DFT results

[r²SCAN shifted to the HSE06 gap] orthorhombic YTaIr2Sb2 (#31): refractive index n (λ → ∞) = 3.81, electronic dielectric constant = 14.5, n(589 nm) = 4.89, long-wavelength Δn = 0.059, optical anisotropy Δn (589 nm) = 0.196, E_onset (direct absorption, α = 1/μm) = 1.94 eV
[r²SCAN+rVV10 shifted to the HSE06 gap] orthorhombic RbMg2Cd2Sb3 (#47): refractive index n (λ → ∞) = 3.29, electronic dielectric constant = 10.9, n(589 nm) = 4.12, long-wavelength Δn = 0.170, optical anisotropy Δn (589 nm) = 0.552, E_onset (direct absorption, α = 1/μm) = 1.01 eV
[r²SCAN+rVV10 shifted to the HSE06 gap] monoclinic Cs3Dy2TmSe6 (#12): refractive index n (λ → ∞) = 2.28, electronic dielectric constant = 5.22, n(589 nm) = 2.42, long-wavelength Δn = 0.066, optical anisotropy Δn (589 nm) = 0.093, Abbe number (ν_d) = 11
[r²SCAN+rVV10 shifted to the HSE06 gap] triclinic C18H26Lu2N2O20 (#2): refractive index n (λ → ∞) = 1.65, electronic dielectric constant = 2.74, n(589 nm) = 1.68, long-wavelength Δn = 0.206, optical anisotropy Δn (589 nm) = 0.227, Abbe number (ν_d) = 33
[r²SCAN+rVV10 shifted to the HSE06 gap] Rb2AgLuCl6 (Fm-3m): refractive index n (λ → ∞) = 1.72, electronic dielectric constant = 2.97, n(589 nm) = 1.75, Abbe number (ν_d) = 42, E_onset (direct absorption, α = 1/μm) = 5.72 eV, calculated energy difference ΔE (absorption onset minus band gap) = 0.60 eV
[r²SCAN+rVV10 shifted to the HSE06 gap] monoclinic K2SnSeS (#11): refractive index n (λ → ∞) = 2.19, electronic dielectric constant = 4.79, n(589 nm) = 2.43, long-wavelength Δn = 0.228, optical anisotropy Δn (589 nm) = 0.301, E_onset (direct absorption, α = 1/μm) = 2.05 eV
[r²SCAN shifted to the HSE06 gap] NaLa2PaN4 (Fmm2): refractive index n (λ → ∞) = 2.62, electronic dielectric constant = 6.87, n(589 nm) = 2.89, long-wavelength Δn = 0.120, optical anisotropy Δn (589 nm) = 0.105, E_onset (direct absorption, α = 1/μm) = 2.19 eV
[r²SCAN+rVV10 shifted to the HSE06 gap] cubic Cs2CaPuBr6 (#225): refractive index n (λ → ∞) = 1.86, electronic dielectric constant = 3.47, n(589 nm) = 1.79, E_onset (direct absorption, α = 1/μm) = 1.58 eV, calculated energy difference ΔE (absorption onset minus band gap) = 0.12 eV, E_onset (direct absorption, α = 10/μm) = 6.63 eV
[r²SCAN+rVV10 shifted to the HSE06 gap] monoclinic C8H12Ag2FeN4O2S2 (#14): refractive index n (λ → ∞) = 1.84, electronic dielectric constant = 3.38, n(589 nm) = 1.90, long-wavelength Δn = 0.186, optical anisotropy Δn (589 nm) = 0.214, Abbe number (ν_d) = 18
[r²SCAN+rVV10 shifted to the HSE06 gap] TlHgICl2 (P21/m): refractive index n (λ → ∞) = 2.18, electronic dielectric constant = 4.77, n(589 nm) = 2.29, long-wavelength Δn = 0.238, optical anisotropy Δn (589 nm) = 0.289, Abbe number (ν_d) = 15
[r²SCAN shifted to the HSE06 gap] tetragonal Nb2FePtSn2 (#122): refractive index n (λ → ∞) = 4.48, electronic dielectric constant = 20.0, n(589 nm) = 7.11, long-wavelength Δn = 0.030, optical anisotropy Δn (589 nm) = 0.419, E_onset (direct absorption, α = 1/μm) = 1.80 eV
[r²SCAN+rVV10 shifted to the HSE06 gap] rhombohedral Sn2TeBr2 (#166): refractive index n (λ → ∞) = 3.27, electronic dielectric constant = 10.7, n(589 nm) = 4.30, long-wavelength Δn = 0.177, optical anisotropy Δn (589 nm) = 0.559, E_onset (direct absorption, α = 1/μm) = 1.93 eV
[r²SCAN+rVV10 shifted to the HSE06 gap] trigonal LiTlCeBr6 (#163): refractive index n (λ → ∞) = 2.07, electronic dielectric constant = 4.28, n(589 nm) = 2.62, long-wavelength Δn = 0.008, optical anisotropy Δn (589 nm) = 0.206, E_onset (direct absorption, α = 1/μm) = 1.88 eV
[r²SCAN shifted to the HSE06 gap] monoclinic Pa2O5 (protactinium pentoxide) (#15): refractive index n (λ → ∞) = 2.00, electronic dielectric constant = 4.00, n(589 nm) = 2.04, long-wavelength Δn = 0.116, optical anisotropy Δn (589 nm) = 0.120, Abbe number (ν_d) = 34
[r²SCAN+U shifted to the HSE06 gap] CuCoO3 (R-3): refractive index n (λ → ∞) = 3.18, electronic dielectric constant = 10.1, n(589 nm) = 4.15, long-wavelength Δn = 0.087, optical anisotropy Δn (589 nm) = 0.209, E_onset (direct absorption, α = 1/μm) = 2.31 eV
[r²SCAN+rVV10 shifted to the HSE06 gap] Rb3LaBr6 (P21/c): refractive index n (λ → ∞) = 1.66, electronic dielectric constant = 2.76, n(589 nm) = 1.69, long-wavelength Δn = 0.008, optical anisotropy Δn (589 nm) = 0.008, Abbe number (ν_d) = 37